Simulation summary

Crystal  Space group  System  Theory  Remark  Average electron effective mass [m_e]
bismuth oxyiodide (BiOI)  -  nanosheet, isotropic in-plane strain of +1.5%  WC  -  0.17
In4SiO8  C2/m  at 4 GPa  WC  -  0.20
ZrTeSe4  C2/m  -  rev-vdW-DF2  -  0.12
Ag2InGaO4  P-3m1  -  r²SCAN  -  0.32
LaSH  P-6m2  under 9 GPa  WC  -  0.35
C2I4O2Pt2  C2/c  +1.6% equibiaxial strain in (010)  HSE06+D3(BJ)  doubtful  1.67
InGaAl4As4P2  Cm  -  r²SCAN  doubtful  0.34
MgZn5S3Te3  P3m1  -  GLLB-SC  -  0.18
SrLu2HfO6  R-3  -  TASK  -  1.22
Be2Zn5S7  R3m  under biaxial strain of +3% in the (0001) plane, other dimensions fixed  r²SCAN  -  0.25
BaCdAsF  P4/nmm  uniaxially strained by -0.75% along [001]  LDA  -  0.23
K2LiAgPbO4  Cm  -  HLE16  -  0.65
InB3N4  Cm  -  HSE06  -  0.41
InSiTe3  -  nanosheet  LDA  -  0.29
C12H10Cl2HgN2O4  P-1  under 0.5 GPa  HSE12  -  4.13
C4F6  R-3m  at 3 GPa  r2SCAN+D3(BJ)  doubtful  3.97